Computed values

Sc2Ge (P-3m1, No. 164) was studied in rVV10 (remark: without LO-TO splitting), where its ω_max(Γ) equals 219 1/cm.
Within r2SCAN, HfIn2MgO6 (R3, No. 146) (uniaxially strained by -4.5% along [11-20]) (remark: without LO-TO splitting) is found to have an ω_max(Γ) of 685 1/cm.